DFT results

crystal & symmetry & case & theory & E$_{vac}$ − E$_{VBM}$ [eV] \\
\hline
Fr₂NaAlCl₆ (110) & Fm3̄m, cubic & t_film = 7.3 Å & DFT (PBEsol) & 6.5 \\